GaAlNAs (No. 17), -1% biaxial strain parallel to (010) by AM05 (remark: doubtful: the average over energy may be far from the value at the Fermi level itself, and can even change the other way) → mean density of states in a window of roughly ±0.2 eV centred on EF 0.174 states/eV per atom
Hf2Sn (Cmmm), -1% biaxial strain in the (100) plane by r²SCAN+rVV10 → mean density of states in a window of roughly ±0.2 eV centred on EF 0.584 states/eV per atom, strain energy 1.876 meV/atom, direction-averaged in-plane stress σip (positive for tension) -1.421 GPa
TiTaNbAl5 (No. 123) by r²SCAN+SOC → mean density of states in a window of roughly ±0.2 eV centred on EF 0.314 states/eV per atom
Zr2TiVN4 (P3m1) by r2SCAN meta-GGA → mean density of states in a window of roughly ±0.2 eV centred on EF 0.520 states/eV per atom
FeRh3Al2 (P4/mmm), +1.5% uniaxial strain along [100] by PBEsol+SOC → mean density of states in a window of roughly ±0.2 eV centred on EF 0.552 states/eV per atom, largest local spin magnetic moment μ_spin 3.138 Bohr magnetons, largest absolute orbital contribution to an atom's magnetic moment 0.066 Bohr magnetons
PbGeAs2 (I-42d), on the lattice of CdGeAs2 by HSE06 hybrid DFT → mean density of states in a window of roughly ±0.2 eV centred on EF 0.228 states/eV per atom
D019 MoIr3, -0.75% biaxial strain parallel to (0001) by r2SCAN meta-GGA → mean density of states in a window of roughly ±0.2 eV centred on EF 0.561 states/eV per atom, strain energy 3.752 meV/atom, direction-averaged in-plane stress σip (positive for tension) -5.723 GPa
IrPtSi2 (No. 26) by vdW-DF-cx → mean density of states in a window of roughly ±0.2 eV centred on EF 0.153 states/eV per atom
ordered Sn0.25Si0.75 (No. 51) by WC → mean density of states in a window of roughly ±0.2 eV centred on EF 0.129 states/eV per atom
MoMn2Pt (No. 123), cell parameters taken from CrMn2Pt by WC → mean density of states in a window of roughly ±0.2 eV centred on EF 0.756 states/eV per atom, average band velocity magnitude at EF 4.170 10⁵ m/s, spin polarisation in the vicinity of the Fermi level -20.21 %, largest local spin magnetic moment μ_spin 0.975 Bohr magnetons
Zr3IrZnNiAl3 (No. 174) by DFT (PBEsol) → mean density of states in a window of roughly ±0.2 eV centred on EF 0.404 states/eV per atom, GH 63.68 GPa, VRH-averaged elastic modulus E 166.5 GPa, C11 222.2 GPa, C12 79.31 GPa, C13 129.1 GPa
HfZrSi (Ima2) by r2SCAN meta-GGA → mean density of states in a window of roughly ±0.2 eV centred on EF 0.403 states/eV per atom
Heusler Co2MnGa (Fm-3m), +0.8% uniaxial strain along [110] by LDA+SOC → mean density of states in a window of roughly ±0.2 eV centred on EF 0.591 states/eV per atom, largest local spin magnetic moment μ_spin 2.596 Bohr magnetons, largest absolute orbital contribution to an atom's magnetic moment 0.018 Bohr magnetons [experimental value: unstrained Co2MnGa (L21, Fm-3m): ordered moment = 3 μB (for Mn)]
CrB-type nickel monoboride by TM → mean density of states in a window of roughly ±0.2 eV centred on EF 0.281 states/eV per atom, average band velocity magnitude at EF 4.655 10⁵ m/s
C15 NbCo2 (Fd-3m), +1% uniaxial strain along [111] by HSE06 hybrid DFT → mean density of states in a window of roughly ±0.2 eV centred on EF 0.907 states/eV per atom, strain energy 0.980 meV/atom, applied uniaxial stress (σ > 0 for tension) 2.743 GPa
Sc2PdAl6 (No. 164), cell parameters taken from Y2PdAl6 by optB88-vdW → mean density of states in a window of roughly ±0.2 eV centred on EF 0.522 states/eV per atom
Cs2KAuF6 (No. 225), cell parameters taken from Cs2KCuF6 by DFT (PBEsol) (remark: doubtful: a missing or small moment may come from starting with too little spin, or none) → mean density of states in a window of roughly ±0.2 eV centred on EF 0.982 states/eV per atom
V2AuCu (No. 123) by SG4 → mean density of states in a window of roughly ±0.2 eV centred on EF 1.096 states/eV per atom, average band velocity magnitude at EF 3.049 10⁵ m/s
TaZnAl2 (No. 119), cell parameters taken from WZnAl2 by DFT (PBEsol) → mean density of states in a window of roughly ±0.2 eV centred on EF 0.347 states/eV per atom, average band velocity magnitude at EF 5.376 10⁵ m/s, unscreened plasma energy averaged over polarisation directions 4.449 eV, ħω_p,ab 4.428 eV, c-axis Drude plasma frequency 4.492 eV, ⟨ρλ⟩ (orientational average) 14.69 10⁻¹⁶ Ω m²
La2GaTe (R-3m) by vdW-DF3-opt1 → mean density of states in a window of roughly ±0.2 eV centred on EF 0.692 states/eV per atom, average band velocity magnitude at EF 3.348 10⁵ m/s
Ta4Nb3Ti (No. 123) by r²SCAN+rVV10 → mean density of states in a window of roughly ±0.2 eV centred on EF 1.532 states/eV per atom
NbW2 (No. 12) by HSE06 hybrid DFT → mean density of states in a window of roughly ±0.2 eV centred on EF 0.417 states/eV per atom
TiHfSSe3 (No. 156), P = 1 GPa by LDA (VWN) → mean density of states in a window of roughly ±0.2 eV centred on EF 0.191 states/eV per atom
Ti3Ni2Ga (No. 123) by HSE06 hybrid DFT → mean density of states in a window of roughly ±0.2 eV centred on EF 0.648 states/eV per atom
BaZnGaSn2 (No. 119) by SCAN+rVV10 → mean density of states in a window of roughly ±0.2 eV centred on EF 0.205 states/eV per atom
Cu2Te2S (C2/m) by optB86b-vdW → mean density of states in a window of roughly ±0.2 eV centred on EF 0.439 states/eV per atom
Hf2TaN (No. 65) by DFT (PBEsol) → mean density of states in a window of roughly ±0.2 eV centred on EF 0.424 states/eV per atom, unscreened plasma energy averaged over polarisation directions 3.991 eV, ⟨ρλ⟩ (orientational average) 16.21 10⁻¹⁶ Ω m²
Pd3Zn (No. 221), -1.5% biaxial strain parallel to (001) by DFT-LDA → mean density of states in a window of roughly ±0.2 eV centred on EF 0.979 states/eV per atom, average band velocity magnitude at EF 3.735 10⁵ m/s, strain energy 2.873 meV/atom, direction-averaged in-plane stress σip (positive for tension) -2.173 GPa
CuAuSn (I4/mmm), +1.5% biaxial strain in the (001) plane by DFT-LDA → mean density of states in a window of roughly ±0.2 eV centred on EF 0.290 states/eV per atom, direction-averaged in-plane stress σip (positive for tension) 1.504 GPa
PtIr2Cu3 (No. 187), (0001) in-plane biaxial strain of +2.25%, no out-of-plane cell relaxation by optB88-vdW → mean density of states in a window of roughly ±0.2 eV centred on EF 1.200 states/eV per atom, strain energy 22.91 meV/atom, direction-averaged in-plane stress σip (positive for tension) 11.02 GPa
TiMo (No. 139) by rev-vdW-DF2 → mean density of states in a window of roughly ±0.2 eV centred on EF 1.337 states/eV per atom
TiMoCu (P4/nmm) by HSE06 hybrid DFT → mean density of states in a window of roughly ±0.2 eV centred on EF 0.381 states/eV per atom